Zr$_4$VIrGa$_2$ (space group I4/mmm); SevenNet-0 (machine-learned potential) (remark: doubtful: the cell and its end members may not have kept one structure); E$_{mix}$ (ref. Zr$_5$IrGa$_2$ and V$_5$IrGa$_2$, both I4/mmm): -58.20 meV atom⁻¹